Calculated properties

Q: What does r²SCAN+rVV10 give for IrSe₄Sn [C2/m]?
A: The C_abs/V of a small sphere in water (400–700 nm) is 7.0 μm²/μm³ and the C_abs/V of a small sphere in water (700–1350 nm) is 7.9 μm²/μm³.

Task: estimate the DFT-r2SCAN result for monoclinic CoSb2 [P21/c].
Answer: C_abs/V of a small sphere in water (400–700 nm) 6.3 μm²/μm³ and C_abs/V of a small sphere in water (700–1350 nm) 2.2 μm²/μm³

Q: What does DFT-r2SCAN give for LaP₄Y₃ [Cmmm]?
A: The C_abs/V of a small sphere in water (400–700 nm) is 11 μm²/μm³ and the C_abs/V of a small sphere in water (700–1350 nm) is 4.3 μm²/μm³.

Q: What does r²SCAN+rVV10 give for I₂La₂Te [R3̄m]?
A: The C_abs/V of a small sphere in water (400–700 nm) is 20 μm²/μm³ and the C_abs/V of a small sphere in water (700–1350 nm) is 18 μm²/μm³.

Q: What does DFT-r2SCAN give for Ga₂Pd₃Sr [P6/mmm]?
A: The C_abs/V of a small sphere in water (400–700 nm) is 24 μm²/μm³ and the C_abs/V of a small sphere in water (700–1350 nm) is 4.7 μm²/μm³.

Q: What does DFT-r2SCAN give for AgMgPtZn [F4̄3m]?
A: The C_abs/V of a small sphere in water (400–700 nm) is 33 μm²/μm³ and the C_abs/V of a small sphere in water (700–1350 nm) is 1.2 μm²/μm³.

Task: estimate the DFT-r2SCAN result for AsLaNi₂Sb [P4/nmm].
Answer: C_abs/V of a small sphere in water (400–700 nm) 18 μm²/μm³ and C_abs/V of a small sphere in water (700–1350 nm) 7.3 μm²/μm³

Task: estimate the DFT-r2SCAN result for YMg2As2 [P-3m1].
Answer: C_abs/V of a small sphere in water (400–700 nm) 8.0 μm²/μm³ and C_abs/V of a small sphere in water (700–1350 nm) 16 μm²/μm³

Task: estimate the DFT-r2SCAN result for Cu₄PdY [P6̄m2].
Answer: C_abs/V of a small sphere in water (400–700 nm) 23 μm²/μm³ and C_abs/V of a small sphere in water (700–1350 nm) 4.8 μm²/μm³

Task: estimate the r²SCAN+rVV10 result for BaGaSr [I4mm].
Answer: C_abs/V of a small sphere in water (400–700 nm) 37 μm²/μm³ and C_abs/V of a small sphere in water (700–1350 nm) 7.7 μm²/μm³

Q: What does DFT-r2SCAN give for Dy₉O₅Sb₅ [P4/n]?
A: The C_abs/V of a small sphere in water (400–700 nm) is 9.4 μm²/μm³ and the C_abs/V of a small sphere in water (700–1350 nm) is 7.5 μm²/μm³.

Q: What does DFT-r2SCAN give for AlAu₃Ga [Pmmn]?
A: The C_abs/V of a small sphere in water (400–700 nm) is 14 μm²/μm³ and the C_abs/V of a small sphere in water (700–1350 nm) is 3.4 μm²/μm³.

Q: What does DFT-r2SCAN give for AgAl₂Au₂La [P3̄m1]?
A: The C_abs/V of a small sphere in water (400–700 nm) is 21 μm²/μm³ and the C_abs/V of a small sphere in water (700–1350 nm) is 5.0 μm²/μm³.

Task: estimate the DFT-r2SCAN result for Cu₄MgSb₂ [P4₂/mnm].
Answer: C_abs/V of a small sphere in water (400–700 nm) 13 μm²/μm³ and C_abs/V of a small sphere in water (700–1350 nm) 4.0 μm²/μm³

Q: What does DFT-r2SCAN give for AlTiV [P6₃/mmc]?
A: The C_abs/V of a small sphere in water (400–700 nm) is 12 μm²/μm³ and the C_abs/V of a small sphere in water (700–1350 nm) is 3.0 μm²/μm³.

Task: estimate the DFT-r2SCAN result for As₂C₂TaV₃ [P3m1].
Answer: C_abs/V of a small sphere in water (400–700 nm) 14 μm²/μm³ and C_abs/V of a small sphere in water (700–1350 nm) 4.6 μm²/μm³

Task: estimate the DFT-r2SCAN result for Ga₂MgSr₃ [P4/mmm].
Answer: C_abs/V of a small sphere in water (400–700 nm) 34 μm²/μm³ and C_abs/V of a small sphere in water (700–1350 nm) 5.8 μm²/μm³

Task: estimate the DFT-r2SCAN result for BiInPd₄ [C2/m].
Answer: C_abs/V of a small sphere in water (400–700 nm) 23 μm²/μm³ and C_abs/V of a small sphere in water (700–1350 nm) 4.4 μm²/μm³

Task: estimate the DFT-r2SCAN result for Rh₃V₂Zn [P4/mmm].
Answer: C_abs/V of a small sphere in water (400–700 nm) 10 μm²/μm³ and C_abs/V of a small sphere in water (700–1350 nm) 3.2 μm²/μm³

Task: estimate the DFT-r2SCAN result for CCaIrRh₂ [P4/mmm].
Answer: C_abs/V of a small sphere in water (400–700 nm) 15 μm²/μm³ and C_abs/V of a small sphere in water (700–1350 nm) 4.8 μm²/μm³

Q: What does DFT-r2SCAN give for Al₃Ca₂Ir [P6₃/mmc]?
A: The C_abs/V of a small sphere in water (400–700 nm) is 15 μm²/μm³ and the C_abs/V of a small sphere in water (700–1350 nm) is 5.9 μm²/μm³.

Task: estimate the DFT-r2SCAN result for B₃NbY [P2₁/m].
Answer: C_abs/V of a small sphere in water (400–700 nm) 16 μm²/μm³ and C_abs/V of a small sphere in water (700–1350 nm) 5.0 μm²/μm³

Q: What does DFT-r2SCAN give for SrAg8Zn4 [I4/mmm]?
A: The C_abs/V of a small sphere in water (400–700 nm) is 19 μm²/μm³ and the C_abs/V of a small sphere in water (700–1350 nm) is 2.4 μm²/μm³.

Task: estimate the DFT-r2SCAN result for AuCuRhZn [Pmmm].
Answer: C_abs/V of a small sphere in water (400–700 nm) 16 μm²/μm³ and C_abs/V of a small sphere in water (700–1350 nm) 5.8 μm²/μm³

Task: estimate the DFT-r2SCAN result for CoFe₂Zr₃ [P4/mmm].
Answer: C_abs/V of a small sphere in water (400–700 nm) 12 μm²/μm³ and C_abs/V of a small sphere in water (700–1350 nm) 6.1 μm²/μm³

Task: estimate the DFT-r2SCAN result for Mg4NbRh5 [P4/mmm].
Answer: C_abs/V of a small sphere in water (400–700 nm) 18 μm²/μm³ and C_abs/V of a small sphere in water (700–1350 nm) 5.7 μm²/μm³

Q: What does DFT-r2SCAN give for CuRh₃Si₄Y₂ [P4̄m2]?
A: The C_abs/V of a small sphere in water (400–700 nm) is 26 μm²/μm³ and the C_abs/V of a small sphere in water (700–1350 nm) is 5.3 μm²/μm³.

Task: estimate the r²SCAN+rVV10 result for Ba₂BrSn [C2/m].
Answer: C_abs/V of a small sphere in water (400–700 nm) 18 μm²/μm³ and C_abs/V of a small sphere in water (700–1350 nm) 6.0 μm²/μm³

Q: What does DFT-r2SCAN give for BaCaZn [I4mm]?
A: The C_abs/V of a small sphere in water (400–700 nm) is 41 μm²/μm³ and the C_abs/V of a small sphere in water (700–1350 nm) is 6.7 μm²/μm³.

Task: estimate the DFT-r2SCAN result for Al₄Ni₅Sc [P4/mmm].
Answer: C_abs/V of a small sphere in water (400–700 nm) 21 μm²/μm³ and C_abs/V of a small sphere in water (700–1350 nm) 7.8 μm²/μm³

Q: What does DFT-r2SCAN give for Sc3Ag2Zn3 [P-62m]?
A: The C_abs/V of a small sphere in water (400–700 nm) is 25 μm²/μm³ and the C_abs/V of a small sphere in water (700–1350 nm) is 5.6 μm²/μm³.

Task: estimate the DFT-r2SCAN result for BaH₈Mo₂ [Cm].
Answer: C_abs/V of a small sphere in water (400–700 nm) 13 μm²/μm³ and C_abs/V of a small sphere in water (700–1350 nm) 4.9 μm²/μm³